First-principles data

Task: estimate the r2SCAN meta-GGA result for slip by 1/3[2-1-10] on (0001) in Ge [P63/mmc] (in the shuffle set).
Answer: length of the slip vector, b 3.997 Å

Task: estimate the r²SCAN+rVV10 result for the etch step CH3Cl(g) → CH3 (on 1 N) + Cl (on 1 Ga) (CH3Cl breaking its C-Cl bond) on clean (10-10) facet of GaN (0.99 nm² slab model).
Answer: chlorine–carbon separation in the transition state for the bond that breaks 2.41 Å and lower limit on the imaginary-mode frequency νi at the saddle point 443 cm⁻¹